Calculated properties

At the r2SCAN+rVV10 level, Ba2PdS3 (Immm) shows a bulk modulus B of 55 GPa.